DFT-PBEsol run on a single Mo adatom on Ta(110) with Au in a quarter of its top layer (remark: the same calculation in r2SCAN+rVV10 missed its lab check on metal adatoms; the added element's arrangement is assumed) finished: E_b of the adatom relative to the free atom (negative = bound) = -5.548 eV
RPBE run on isolated W adatom on Ir(100) (remark: the same calculation in r2SCAN+rVV10 missed its lab check on metal adatoms) finished: E_b of the adatom relative to the free atom (negative = bound) = -7.244 eV
DFT-PBEsol run on single adatom of Mo on the Cu(111) substrate capped with one pseudomorphic Pd layer (remark: the same calculation in r2SCAN+rVV10 missed its lab check on metal adatoms; a lower site may have been missed; the adatom is metastable, as it's lower once it enters or rearranges the surface; the adatom is partly embedded, or the surface buckles under it; functionals disagree on its spin; the added element's arrangement is assumed) finished: E_b of the adatom relative to the free atom (negative = bound) = -3.719 eV
HSE06+D3(BJ)//r2SCAN+rVV10 run on a single N adatom on bare GaN(10-10) (remark: not checked against measurements; the adatom is metastable, as it's lower once it enters or rearranges the surface) finished: E_b of the adatom relative to the free atom (negative = bound) = -2.197 eV
RPBE run on a single Ru adatom on one layer of pseudomorphic Ag on Ru(0001) (remark: the same calculation in r2SCAN+rVV10 missed its lab check on metal adatoms; the added element's arrangement is assumed) finished: E_b of the adatom relative to the free atom (negative = bound) = -2.159 eV
r2SCAN+rVV10 run on lone Ru atom adsorbed on Rh(111) with both in-plane lattice constants expanded by 1.5% (remark: this method missed its lab check on metal adatoms; functionals disagree on its spin; the slab's magnetism may be an artefact) finished: E_b of the adatom relative to the free atom (negative = bound) = -4.658 eV
r2SCAN+rVV10 run on a single Si adatom on bare β-Mo2N(001) (remark: not checked against measurements; the slab's magnetism may be an artefact) finished: E_b of the adatom relative to the free atom (negative = bound) = -5.811 eV
r2SCAN+rVV10 run on isolated Mg adatom on Co(0001) (remark: this method missed its lab check on metal adatoms) finished: E_b of the adatom relative to the free atom (negative = bound) = -2.339 eV